Compound	Case	Functional	Remark	Result
α-cristobalite SiO₂(101) with 4.9 Q³ silanols/nm²	surface O atom (bonded to H and Si, and to Ni of the adsorbate; donating an H bond to O; 0.3 Å below the adsorbate-free surface's top heavy atom) beside the adsorbed product of the step Ni(CO)4 → Ni(CO)3* + CO, adsorbed at an areal density of 0.61/nm²	HSE06 ΔSCF on r²SCAN+rVV10 geometries	its lab check passed, but had no case like this; the product may have lower forms	O 1s binding energy (referenced to the vacuum level of the adsorbate-free surface, calibrated to one measured line) 538.73 eV; O 1s chemical shift referenced to the substrate's own O 1s line 0.78 eV
hydroxylated monoclinic HfO₂(1̄11) surface (2.3 terminal OH/nm², 2.3 bridging OH/nm²)	O atom (in C8H18HfO2; bonded to C and Hf, and to Hf of the surface) of the adsorbed product of the step O-H* + O-Hf(OtBu)3* → (O)2Hf(OtBu)2* + tBuOH (earlier: Hf(OtBu)4 binds at O-H and loses OtBu as tBuOH), adsorbed at an areal density of 0.76/nm²	PBEsol ΔSCF on r²SCAN+rVV10 geometries	its lab check passed, but had no case like this; the product may have lower forms	O 1s binding energy (referenced to the vacuum level of the adsorbate-free surface, calibrated to one measured line) 536.05 eV; O 1s chemical shift referenced to the substrate's own O 1s line 0.70 eV
monoclinic ZrO₂(1̄11) hydroxylated to 4.5 bridged OH groups/nm²	surface O atom (bonded to H and Zr; 0.8 Å above the adsorbate-free surface's top heavy atom) beside intact adsorbed Ti(NMe2)4, adsorbed at an areal density of 0.75/nm²	r²SCAN ΔSCF on r²SCAN+rVV10 geometries	its lab check passed, but had no case like this; a bond of the surface opens	O 1s binding energy (referenced to the vacuum level of the adsorbate-free surface, calibrated to one measured line) 535.05 eV; O 1s chemical shift referenced to the substrate's own O 1s line 0.39 eV; initial-state contribution to the O 1s core-level shift relative to the substrate peak -0.64 eV; O 1s final-state shift vs. the substrate line 1.03 eV
hydroxylated hexagonal La₂O₃(0001) (10.0 OH/nm²)	surface O atom (bonded to H and 2 La; accepting an H bond from O; 0.2 Å above the adsorbate-free surface's top heavy atom) beside intact adsorbed MeOH, adsorbed at an areal density of 0.83/nm²	PBEsol ΔSCF on r²SCAN+rVV10 geometries	its lab check passed, but had no case like this; one of several forms of this termination; the surface is metastable, as it has a lower form; a bond of the surface opens; a little less sure, as it converged slowly	O 1s binding energy (referenced to the vacuum level of the adsorbate-free surface, calibrated to one measured line) 534.92 eV
hydroxylated wurtzite ZnO(0001), with 5.6 bridging OH per nm²	surface O atom (bonded to H and Zn, and to Al of the adsorbate; 0.7 Å above the adsorbate-free surface's top heavy atom) beside reacted AlMe3 (split into C2H6Al (on O) and CH3 (on Zn)), coverage 0.92 per nm²	HSE06 ΔSCF on r²SCAN+rVV10 geometries	its lab check passed, but had no case like this; the slab has an unscreened polarization field; the slab's own field lowers the top's lines by roughly 0.2 eV against the substrate's; other products may be lower	O 1s binding energy (referenced to the vacuum level of the adsorbate-free surface, calibrated to one measured line) 535.13 eV; O 1s chemical shift referenced to the substrate's own O 1s line 2.02 eV